formula & space group & method & result \\
\hline
Sn2Ni2Y & I4/mmm & r2SCAN & partial DOS of Y 4d states at E_F per eV and Y atom 0.83; partial DOS of Ni 3d states at E_F per eV and Ni atom 0.71; partial DOS of Sn 5s states at E_F per eV and Sn atom 0.043; partial DOS of Sn 5p states at E_F per eV and Sn atom 0.32 \\
Ga6Sc5Y & Immm & r2SCAN & unscreened free-electron (Drude) plasma energy 3.77 eV; smallest principal Drude plasma energy ħω_p 3.71 eV; energy of the lowest plasmon mode 14.24 eV; −Re(ε)/Im(ε) at a wavelength of 633 nm 0.02; percentage of solar radiation absorbed by an opaque slab 41 %; T_lum (film thickness 10 nm) 18 % \\
CuSr2O2F2 & I4/mmm & r²SCAN+U & nearest-neighbour Cu–O distance 1.92 Å; nearest-neighbour Sr–F distance 2.47 Å \\
Ag5PdTe6 & C2/m & r²SCAN+rVV10 & interband part of Im ε(ω) at a photon energy of 3 eV 3.3; interband part of Im ε(ω) at a photon energy of 5 eV 6.5 \\
In3Pt2Gd3 & P-62m & r2SCAN & mean Gd Bader volume 17.8 Å³; mean Pt Bader volume 27.2 Å³; mean In Bader volume 27.7 Å³ \\
Pt5Ni4 & I4/mmm & r2SCAN & average imaginary part of the interband relative permittivity (800–2500 nm) 48 \\
Ca2Ir3Sn & R-3m & r2SCAN & unscreened free-electron (Drude) plasma energy 3.33 eV; smallest principal Drude plasma energy ħω_p 3.11 eV; energy of the lowest plasmon mode 9.20 eV; −Re(ε)/Im(ε) at a wavelength of 633 nm 0.78; percentage of solar radiation absorbed by an opaque slab 33 %; T_lum (film thickness 10 nm) 28 % \\
Ru5FeTa6 & Immm & r2SCAN & mean Ta Bader volume 13.7 Å³; mean Fe Bader volume 13.3 Å³; mean Ru Bader volume 18.1 Å³ \\